Simulation summary

DFT-HSE06 gives Nb substituting for In in chalcopyrite CuInS2 (I-42d) (1 in 8) (remark: doubtful: it includes the strain energy of another functional's geometry) an energy of substitution of 0.32 eV.